Computed values

## V2Cu3Pd3 [C222]
MACE-MPA-0 (machine-learned potential) results
remark: not the ground state; doubtful: the cell and its end members may not have kept one structure
energy of mixing from VPd3 and VCu3 in the I4/mmm structure: -66.41 meV/atom